NiCoCuO₄ [No. 62] by DFT (r2SCAN) => magnetic moment 0.3 μB/atom
Er₂CH₂ [No. 119] by DFT (PBEsol) => ρ_calc 5.694 g/cm³, average nearest-neighbor distance ⟨dNN⟩ 2.178 Å, unit-cell parameter a 4.014 Å, lattice parameter c 12.61 Å, ⟨dNN⟩ (Er site, 5-fold coordination) 2.229 Å